Simulation summary

compound  space group  theory  volume after relaxation with a machine-learning interatomic potential instead of DFT [Å3/atom]  MLIP formation energy (MLIP-relaxed structure, no DFT relaxation) [eV/atom]  MLP-predicted formation energy with respect to competing phases for a structure relaxed by the MLP only, without DFT [meV/atom]
Y3PdH5  Pmmm  a learned potential, on a structure that the potential relaxed and DFT didn't  12.53  -0.742  66
trigonal CoB2N2  P3m1  a learned potential, on a structure that the potential relaxed and DFT didn't  6.98  -0.885  180
tetragonal SrPt2Zn2  I4/mmm  a learned potential, on a structure that the potential relaxed and DFT didn't  19.49  -0.639  43
MgZr6CdAl2  Cmmm  a learned potential, on a structure that the potential relaxed and DFT didn't  20.76  -0.240  31
trigonal Co2Be3  P-3m1  a learned potential, on a structure that the potential relaxed and DFT didn't  9.97  0.128  416
RhHfTe  F-43m  a learned potential, on a structure that the potential relaxed and DFT didn't  20.80  -0.628  303
orthorhombic MoGeB  Cmcm  a learned potential, on a structure that the potential relaxed and DFT didn't  11.75  -0.089  238
cubic LiNbAu2  Fm-3m  a learned potential, on a structure that the potential relaxed and DFT didn't  16.19  -0.124  190
tetragonal Ba3SbF4  P4/mmm  a learned potential, on a structure that the potential relaxed and DFT didn't  24.06  -3.404  41
trigonal HfZrNb4  P-3m1  a learned potential, on a structure that the potential relaxed and DFT didn't  19.25  0.067  74
Lu2Si2HI  Pmmn  a learned potential, on a structure that the potential relaxed and DFT didn't  20.57  -0.790  81
orthorhombic Hf5O7F6  Pmma  a learned potential, on a structure that the potential relaxed and DFT didn't  13.52  -3.911  55